Compound & Case & Functional & Mean length of its In-P bonds to the surface (before the kick) [Å] & Bader charge of the kicked In (before the kick) [e] & Mean Bader charge of the P bonded to it (before the kick) [e] \\
\hline
pristine InP(110) & recoil ejection of In from the surface, kick 25° from the outward normal at a random open azimuth to the In atom, which has 3 In-P bonds to the surface and lies 0.64 Å below the highest atom, 1.47 nm² cell at 0 K & DFT-r2SCAN & 2.51 & 0.84 & -0.84 \\